First-principles data

Crystal & Symmetry & Case & Theory & Remark & Result \\
\hline
4H-silicon carbide & #186 & N atom occupying a C lattice site neighboring a S atom occupying a C lattice site (N$_{\mathrm{C}}$–S$_{\mathrm{C}}$), most stable configuration of each charge state & r²SCAN & not checked against measurements & relaxation volume in charge state +1 with the Fermi level at the valence band maximum 9.1 Å³; charge-state +1 relaxation volume, Fermi level pinned to the conduction band edge 9.5 Å³; slope of defect formation energy vs. (001) biaxial tensile strain, charge state +1, Fermi level at VBM -336 meV/%; lowest slope of formation energy vs. tensile strain among defect orientations, uniaxial stress along [100], charge +1, Fermi level at the valence band maximum -159 meV/%; formation energy change per unit tensile strain under [100] uniaxial stress, highest value over orientations, q = +1, E$_F$ at the valence band maximum -85 meV/% \\
monoclinic ZrO2 & P21/c & Ga on Zr's site next to N on O's site, in its lowest form at each charge & DD-r²SCAN & not checked against measurements & relaxation volume in charge state +2 with the Fermi level at the valence band maximum 1.2 Å³; charge-state +2 relaxation volume, Fermi level pinned to the conduction band edge 1.8 Å³; slope of defect formation energy vs. (001) biaxial tensile strain, charge state +2, Fermi level at VBM -75 meV/%; strain sensitivity of the charged-state formation energy at the VBM, q = +2, uniaxial tensile stress along [100], signed per unit tensile strain -37 meV/% \\